Simulation summary

wurtzite GaN (P63mc), Li on Ga's site next to P on N's site, charge -2, C3v symmetry, atom: the defect's Li, with 3 N and 1 P as neighbours; r2SCAN meta-GGA; Einstein frequency along the stiffest axis (all other atoms fixed) 538 cm-1; Einstein wavenumber along the intermediate principal axis (all other atoms fixed) 495 cm-1; Einstein-oscillator wavenumber ν̃_E for one atom vibrating along its axis of smallest force constant in an otherwise rigid lattice 489 cm-1